formula & system & theory & remark & Cl 2p3/2 BE (vs. E$_{vac}$ of the adsorbate-free surface, one-point calibration to experiment) [eV] \\
\hline
pristine monoclinic HfO$_{2}$(001) & Cl atom (bonded to 2 Hf of the surface) of reacted AlCl3 (split into AlCl2 (on Hf and O) and Cl (on Hf)), adsorption density 0.95 nm⁻² & r²SCAN ΔSCF on r²SCAN+rVV10 geometries & its lab check passed, but had no case like this; the surface is metastable, as it has a lower form; other products may be lower & 204.85 \\